Simulation summary

Crystal, Symmetry, System, Functional, Remark, Result
Ti2MoFe, P4/mmm, "(110) surface, 8.5 Å film", PBEsol, -, electronic density of states near the Fermi level (within about 0.2 eV) 1.308 states/eV per atom
PtTeCl2, P-1, -, r2SCAN, -, computed bandgap 1.31 eV
Pd5Cd, C2/m, -, SevenNet-0 (machine-learned potential), -, atomic volume 16.1 Å³ per atom
Ir4Al(001) slab, I4/m, 9.6-Å-thick slab, SevenNet-l3i5 (machine-learned potential), -, E_surf 2.43 J m-2
PbSnS2, P3m1, -, rev-vdW-DF2, -, electronic density of states near the Fermi level (within about 0.4 eV) 0.044 states/eV per atom
PtPdV6SiGe3, Pm, -, PET-OMat-S (machine-learned potential), -, atomic volume 14.2 Å³ per atom
Sr4Ca6PdIr3, P1, -, LDA, doubtful: it includes the strain energy of another functional's geometry, ΔEf -0.29 eV per atom
PtPdNi2, R-3m, -, HSE06, doubtful: it includes the strain energy of another functional's geometry, ΔEf -0.30 eV per atom
YScSe2, R3m, "neutral H interstitial, 28-atom cell, from the pure elements", PET-MAD-S 1.6 (machine-learned potential), -, defect formation energy -0.83 eV
Sr4YSe5, I4/m, "Hf replacing Sr, 1 of 16 replaced", HSE06, -, electronic density of states near the Fermi level (within about 0.4 eV) 0.197 states/eV per atom
InAl2NAs2(010) slab, Cm, 7.5-Å-thick slab, PBEsol, -, ionization energy 5.08 eV
HfCuAl5, P4/mmm, "neutral B interstitial, supercell size: 28 atoms", r2SCAN, -, electronic density of states near the Fermi level (within about 0.4 eV) 0.385 states/eV per atom
MnRh4CuGa2, P4/mmm, "neutral Ga monovacancy (site 1 of 2), pure-element reservoirs, 32-atom supercell", PET-OMat-S (machine-learned potential), not the ground state, defect formation energy 3.36 eV
Y8GaTe4S3, R-3m, "neutral N interstitial, supercell size: 32 atoms", r2SCAN, -, largest displacement of a host atom 0.488 Å
In3Al2P5(010) slab, Cm, 8.1-Å-thick slab, HSE06, -, ionization energy 5.93 eV
NiAu2Sn4, C2/m, "(110) surface, 7.7 Å film", r2SCAN, -, mean NN distance 2.570 Å; distance between the top and bottom atomic planes of the slab 5.250 Å; min. internuclear distance 2.480 Å
ScAgTe2, P-421m, "(100) surface, 13.4 Å film", HSE06, -, E_surf 0.36 J m-2
Pd2Pt7AuAg, Cm, -, r2SCAN, -, electronic density of states near the Fermi level (within about 0.4 eV) 1.225 states/eV per atom; alloy formation enthalpy from the C2/m parent compounds Pd2Au8Ag and Pd2Pt8Ag 23.14 meV/atom
CdHgSe2, Cm, "(010) surface, 10.8 Å film", HSE06, -, computed min. direct gap 1.466 eV
HfZr2S3Se3, R3, "sheet, 3-layer", r2SCAN+rVV10, doubtful, electron affinity (EA) 5.29 eV
MnRh5Cu2, I4/mmm, "neutral Rh on the Mn site, pure-element reservoirs, 32-atom supercell", LDA, doubtful: it includes the strain energy of another functional's geometry, defect formation energy 0.14 eV
HfTi4Te10, P-3m1, "Se substituting for Te (site 5 of 5), 1 in 30", rVV10, -, electronic density of states near the Fermi level (within about 0.4 eV) 0.545 states/eV per atom
ZrPd2Cu(100) slab, I4/mmm, 3.9-Å-thick slab, PET-MAD-S 1.6 (machine-learned potential), -, E_surf 1.97 J m-2
LaPt2Zn4, P42/mnm, "neutral Pt on the Zn site, supercell size: 28 atoms", r2SCAN, -, electronic density of states near the Fermi level (within about 0.4 eV) 0.373 states/eV per atom